First-principles data

According to DFT-r2SCAN, ordered Ta0.5Nb0.5Co3 in Amm2 (remark: doubtful: the average over energy may be far from the value at the Fermi level itself, and can even change the other way) has a density of states within about 0.4 eV of the Fermi level of 0.938 states/eV per atom.

According to r2SCAN+D3(BJ), neutral C at an interstitial site (C_i) in BaAl2 in Fd-3m (periodic cell with 24 atoms) has a density of states within about 0.4 eV of the Fermi level of 0.403 states/eV per atom.

At the DFT-PBE level, TiIn3O6 in R3 (remark: doubtful) shows a density of states within about 0.4 eV of the Fermi level of 0.285 states/eV per atom and a spin polarisation near the Fermi level of 35.73 %.

According to DFT (LDA), Ba substituting for La in LaVGe3 in P63/mmc (1 in 6) has a density of states within about 0.4 eV of the Fermi level of 0.476 states/eV per atom.

According to rev-vdW-DF2, TaNbC2 in P4/mmm has a density of states within about 0.4 eV of the Fermi level of 0.343 states/eV per atom.

At the r2SCAN+D3(BJ) level, LaTh3Zn2 in Fmm2 shows a density of states within about 0.4 eV of the Fermi level of 1.065 states/eV per atom.

According to DFT (LDA), Si substituting for In in InBP2 in R3m (1 in 7) (remark: doubtful) has a density of states within about 0.4 eV of the Fermi level of 0.148 states/eV per atom.

According to DFT-PBE, ordered Hf0.5Zr0.5C in P4/mmm has a density of states within about 0.4 eV of the Fermi level of 0.143 states/eV per atom.

According to DFT-PBE, a neutral Co vacancy (V_Co) in Na2MnCoAs2 in P-4m2 (periodic cell with 24 atoms) (remark: doubtful) has a density of states within about 0.4 eV of the Fermi level of 0.475 states/eV per atom, a spin polarisation near the Fermi level of 42.07 %, a net spin moment of the cell of 8.954 μB and a largest spin moment on one atom of 3.074 μB.

According to DFT-PBE, a neutral Ni vacancy (V_Ni) (next to 3 Au, 2 Bi, 3 In and 3 Ni) in Ni2AuInBi in P3m1 (periodic cell with 30 atoms) has a density of states within about 0.4 eV of the Fermi level of 0.459 states/eV per atom.

According to DFT-PBEsol, a neutral C vacancy (V_C) in Zr2RuC in P63/mmc (periodic cell with 32 atoms) has a density of states within about 0.4 eV of the Fermi level of 0.664 states/eV per atom.

At the DFT (LDA) level, a neutral Mg vacancy (V_Mg) (next to 12 Cu and 4 Mg) in ordered Mg0.75Cd0.25Cu2 in P-4m2 (periodic cell with 24 atoms) shows a density of states within about 0.4 eV of the Fermi level of 0.348 states/eV per atom.

At the DFT (LDA) level, In substituting for Sn in Fe3Sn in Fm-3m (1 in 8) shows a density of states within about 0.4 eV of the Fermi level of 0.942 states/eV per atom, a spin polarisation near the Fermi level of -32.64 %, a net spin moment of the cell of 47.48 μB and a largest spin moment on one atom of 2.481 μB.

At the DFT-PBEsol level, Ni4MnCu3 in I4/mmm (remark: doubtful) shows a density of states within about 0.4 eV of the Fermi level of 0.923 states/eV per atom and a spin polarisation near the Fermi level of -15.93 %.

According to DFT-PBEsol, substitutional Cd on the Au site (Cd_Au) in AuAg in R-3m (with 25% cadmium) has a density of states within about 0.4 eV of the Fermi level of 0.296 states/eV per atom.

At the PBE+D3(BJ) level, a neutral Ti vacancy (V_Ti) in ordered Hf0.5Ti0.5Se2 in P-3m1 (periodic cell with 24 atoms) shows a density of states within about 0.4 eV of the Fermi level of 0.403 states/eV per atom.

At the DFT (LDA) level, substitutional O on the H site (O_H) in BaGa2H2 in P-3m1 (substituted fraction x = 1/12) shows a density of states within about 0.4 eV of the Fermi level of 0.102 states/eV per atom.

At the optB88-vdW level, a neutral Li vacancy in hcp Li in P63/mmc (48-atom cell) shows a density of states within about 0.4 eV of the Fermi level of 0.430 states/eV per atom.

At the rev-vdW-DF2 level, NbSiC2 in P3m1 shows a density of states within about 0.4 eV of the Fermi level of 0.359 states/eV per atom.

According to DFT-r2SCAN, substitutional P on the C site (P_C) in zirconium carbosulfide MAX phase (substituted fraction x = 1/8) has a density of states within about 0.4 eV of the Fermi level of 0.250 states/eV per atom.

According to revPBE, Ta2NbGe6 in C222 has a density of states within about 0.4 eV of the Fermi level of 0.336 states/eV per atom.

At the DFT-r2SCAN level, Ta2W2CN in P2/m shows a density of states within about 0.4 eV of the Fermi level of 0.428 states/eV per atom.

According to DFT-r2SCAN, Sb substituting for Nb (site 3 of 3) in Nb3MoN4 in Pmm2 (8.33% Sb) has a density of states within about 0.4 eV of the Fermi level of 0.270 states/eV per atom.

According to rev-vdW-DF2, CaCu5-type LaCu5 has a density of states within about 0.4 eV of the Fermi level of 0.614 states/eV per atom.